Computed values

Compound; Symmetry; Case; Method; Result
L21 AlMnRh2(110) surface; -; t_film = 6.3 Å; HSE06; theoretical VBM–CBM gap 0.00 eV
PdPtSe2Te2(010) surface; P21/c, No. 14; t_film = 6.5 Å; HSE06; electron affinity χ 5.07 eV
Ti2V11; R-3m, No. 166; neutral missing Ti atom (Va_{Ti}), 52-site supercell; HSE06; density of states N(E) averaged over approximately EF ± 0.4 eV 0.849 states/eV per atom
S10Sn2Ti2Zr; C2/m, No. 12; 2D sheet, 1 ML; r²SCAN+D3(BJ); electron affinity χ 5.83 eV